the gas-phase dissociative electron attachment e⁻ + HfClBr → HfCl + Br⁻
functional: B2GP-PLYP-D3(BJ)//ωB97X-D3(BJ)
remark: not checked against measurements; spin-contaminated
minimum energy thermochemically required for the reaction at 0 K: 1.37 eV

Ge in Fd-3m, ordered alloy with Pb on 1 of 16 Ge sites, neutral Ge15Pb cell of symmetry F-43m, in tension along [111], other stresses relaxed
functional: r2SCAN
[1-10] lateral strain at a longitudinal tensile strain of 1%: -0.2 %
[1-10] lateral strain at a longitudinal tensile strain of 2.5%: -0.4 %
[1-10] lateral strain at a longitudinal tensile strain of 5%: -0.7 %
[1-10] lateral strain at a longitudinal tensile strain of 7.5%: -0.9 %
[1-10] lateral strain at a longitudinal tensile strain of 10%: -1.1 %
[1-10] lateral strain at a longitudinal tensile strain of 12.5%: -1.3 %

clean Si(100)-p(2×2) asymmetric-dimer surface after addition of 10.2 Cl/nm², one impact of a neutral 25 eV Ar atom, normal incidence, impact parameters 1.95 Å to Cl (1.1 Å deep) and 1.75 Å to Si (4.3 Å deep), slab at 0 K, depth measured from the topmost host atom, positive inward
functional: r2SCAN molecular dynamics
remark: one trajectory, not a mean
projectile depth at 1.2 fs: -2.05 Å
projectile depth at 7.1 fs: -1.40 Å
projectile depth at 13 fs: -0.75 Å
projectile depth at 19.1 fs: -0.11 Å
projectile depth at 25.5 fs: 0.54 Å
projectile depth at 32.4 fs: 1.17 Å

amorphous InGaZnO4 quenched at 270 K/ps, 96 O atoms, defect-free quenched configuration #8
functional: r2SCAN with semicore states
remark: such values missed their lab check; a learned potential made the glass
average magnitude of the ¹⁷O quadrupole coupling constant C_Q over all O atoms: 3.78 MHz
mean abs(C_Q) of ¹⁷O (53 sites, O–metal CN = 3): 4.62 MHz
mean abs(C_Q) of ¹⁷O (42 sites, O–metal CN = 4): 2.73 MHz

gaseous WCl5(OMe2), name: pentachloro(dimethyl ether)tungsten
functional: ωB97M-V//ωB97X-D3(BJ)
W 5d character of the vertically ionized orbital: 62 %
Cl 3p character of the vertically ionized orbital: 34 %
hole-orbital RMS radius (vertical ionisation): 1.8 Å

NO on clean Mo(110), coverage 0.89 × 10¹⁴ cm⁻², molecular state
functional: rev-vdW-DF2
remark: the same calculation in r2SCAN+rVV10 missed its lab check
adsorption energy (negative if bound): -3.83 eV

Al–Au pair (neutral atoms, isolated), lowest-energy electronic solution found, vs. two non-interacting atoms
functional: scalar-relativistic r2SCAN
remark: not checked against measurements
interaction energy at a separation of 0.6 Å: 833.2 eV
interaction energy at a separation of 0.7 Å: 494.1 eV
interaction energy at a separation of 0.8 Å: 306.1 eV
interaction energy at a separation of 0.9 Å: 193.7 eV
interaction energy at a separation of 1 Å: 122.6 eV
interaction energy at a separation of 1.1 Å: 77.15 eV

bilayer of a-HfO2 on top of a-InGa3Zn2O8, Zn atom (bonded to 3 O at 1.88 to 2.00 Å; 3.6 Å into the amorphous InGa3Zn2O8 from the interface) in a stack
functional: HSE06
remark: one small model of the interface
ground-state intrinsic atomic orbital charge q_IAO of Zn: 1.50 e

bare AlN(10-10), band of the antisymmetric deformation of CH3 bonded to Si (mixed with the antisymmetric deformation of CH3 bonded to Al and Si; 4 modes per cell) at the reacting site after the step SiMe3(NMe2) → SiMe3* + NMe2*, 0.9 nm² cell
functional: PBEsol
remark: not checked against measurements; the product may have lower forms
out-of-plane IR intensity per cell: 3.5 km/mol

Cu2O(100) slab with 5.6 bridge-bonded OH per nm² (native Cu oxide model), (cyclopentadienyl)tris(dimethylamido)hafnium adsorbed, 1.43 nm² periodic slab, gas held at 10 Pa
functional: transition-state theory on HSE06-D3(BJ)//r2SCAN+rVV10
remark: not checked against measurements
log10 θ_mol,eq (fractional, non-reactive) at 250 °C: -3.5

one H2 molecule on free-standing graphene with a single C vacancy, at the physisorption minimum
functional: HSE06-D3(BJ) on r2SCAN+rVV10 geometries
remark: the molecule can also react with the sheet
net spin moment: 2 μB

RuAl in Pm-3m, cubic, vacancy-mediated migration of Ti, substitutional on the Al site, paired with an Al vacancy, chemical potentials limited by the elemental phases or spontaneous vacancy formation, competing compounds neglected
functional: RPBE on r2SCAN geometries
remark: the same calculation in r2SCAN missed its lab check; the vacancy wasn't relaxed in its final electronic state; diffusion in real samples may be far faster
activation energy of diffusion with equilibrium vacancies, Ru-rich: 5.39 eV
activation energy of diffusion with equilibrium vacancies, Al-rich: 6.66 eV

CaCo2Si2 in I4/mmm, tetragonal, single-crystalline, (101) top surface, I ∥ [010], specularity parameter p = 0 at all surfaces
functional: r2SCAN + a Boltzmann size-effect model
remark: not checked against measurements; its bulk resistivity comes from a calculation that missed its lab check
thin-film resistivity at 295 K and 5 nm thickness: 34.4 uOhm cm
thin-film resistivity at 295 K and 10 nm thickness: 24.4 uOhm cm
thin-film resistivity at 295 K and 20 nm thickness: 19.0 uOhm cm

additional C atom in a-WSi2, in one cell, at the most stable site, with nearby atoms Si 1.96, W 2.07, W 2.09, W 2.11, W 2.11 Å away, without zero-point energy
functional: PBEsol on rescaled r2SCAN geometries
remark: not checked against measurements; a learned potential made the glass
solution energy at the most stable site (per atom, from diamond): 0.20 eV

amorphous 1:3:2 indium-gallium-zinc oxide, Zn atom (neighbours O at 1.92, 1.94 and 2.05 Å; nearest metal Ga at 2.70 Å; 2.34 Å from the defect) at an O vacancy (charge +1; the missing O was bonded to 1 In, 1 Ga and 1 Zn; nearest metals In at 2.3 Å, Zn at 2.3 Å, Ga at 2.6 Å, Zn at 3.2 Å and Ga at 3.6 Å)
functional: r2SCAN
remark: a learned potential made the glass; it may ionize in a larger cell; this form is never the stable one in HSE06
integrated s spin density within the atom's PAW sphere: 0.041 electrons
p-projected spin density integrated over the atomic PAW sphere: 0.030 electrons
on-site d spin population (PAW sphere): 0.003 electrons

clean Si0.5Ge0.5(001)-(2×1) at the in-plane lattice constant of Si (−2.0% strain), reaction P (adatom) + Si (top layer) → P (top layer) + Si (adatom) (an adatom's exchange into the top layer), 2.36 nm² simulation cell
functional: rev-vdW-DF2//r2SCAN+rVV10
remark: not checked against measurements; one random arrangement of the alloy
reaction energy, E(products) − E(reactants): -0.01 eV
ΔE_r to the product at the lowest-energy site found: -0.14 eV

Ni vacancy at the Si-terminated NiSi(011) surface (MnP structure), unreconstructed surface, lowest-energy termination
functional: r2SCAN
remark: this method missed its lab check on pure metals' adatoms; a lower path may exist; may not be converged with the cell's size
migration barrier perpendicular to [100]: 1.14 eV
Q_⊥ (E_f + E_m) for diffusion perpendicular to [100], stoichiometric crystal at 300 °C: 1.91 eV

gaseous WO2I⁻, singlet, anion of: iododioxotungsten
functional: ωB97X-D3(BJ)
center–ligand internuclear distance R(W–O): 1.725 Å
tungsten–iodine distance: 2.669 Å
I–W–O angle: 123 degrees
oxygen–tungsten–oxygen angle: 114 degrees

cubic CaF2, As dopant on a Ca site (AsCa), dopant-favourable growth limit, (Δμ_As, Δμ_Ca) = (0, -6.66) eV with respect to the elements
functional: r2SCAN with HSE06 band edges
remark: not checked against measurements
formation energy in the +2 charge state with the Fermi level at the valence band maximum: -4.29 eV
formation energy in the +1 charge state with the Fermi level at the valence band maximum: -2.89 eV
formation energy in the 0 charge state with the Fermi level at the valence band maximum: 2.92 eV
formation energy in the -1 charge state with the Fermi level at the valence band maximum: 9.22 eV
formation energy in the -2 charge state with the Fermi level at the valence band maximum: 16.43 eV
ΔH_f (E_F = E_VBM + E_g/2): 1.83 eV

(0001)-oriented wurtzite Al0.67Sc0.33N between shorted (111)-oriented aluminum electrodes, 8 cation planes thick, ordered alloy with zigzag chains of the rarer cation, fcc Al strained to fit the film, abrupt single-domain model, with 1/3 O added for each outermost cation at its top interface
functional: TASK on r2SCAN+rVV10 geometries
remark: not checked against measurements; an electrode reconstructed; such voltages were far off in lab checks, mostly with the wrong sign
built-in potential difference at zero D field (electron SBH, top minus bottom): 0.45 V

H_i in a-Ga-Zn-O (Ga:Zn = 1:1), simulation cell of 162 atoms, sample ID 2
functional: DD-PBE0
remark: a learned potential made the glass; the activation energy is too high, to judge by measurements
activation energy for long-range migration out of the deepest trap site, charge +1: 1.28 eV

acid ionization [NbO(C2H4NO2)(OH)2(H2O)](aq) ⇌ H⁺(aq) + [NbO(C2H4NO2)(OH)3]⁻(aq), ligand, in any protonation state: glycinate
functional: PBE0-D3(BJ)/SMD//B3LYP-D4 with 12 explicit outer waters
remark: the same calculation in ωB97M-V/SMD missed its lab check; the method's mean absolute error on like measurements is 2.2 log units
acid dissociation constant (pKa) at 25 °C: 3.9

ZrN in Fm-3m, cubic, glide on (111) with slip vector 1/6[-1-12]
functional: RPBE on r2SCAN geometries
remark: not checked against measurements
unstable SFE with out-of-plane relaxation only: 1389 mJ/m²
γ-surface energy at the full slip vector, atoms relaxed only perpendicular to the slip plane: 1008 mJ/m²

monoclinic (P21/c) Hf0.5Zr0.5O2 with Al on 12.5% of the cation sites and W on 6.25% of the cation sites, stress-free, one quasi-random Hf13Zr13Al4W2O64 cell
functional: LDA
remark: not checked against measurements
shortest pseudocubic lattice parameter: 5.022 Å
pseudocubic lattice parameter b_pc, with a_pc ≤ b_pc ≤ c_pc: 5.072 Å
longest pseudocubic lattice parameter: 5.235 Å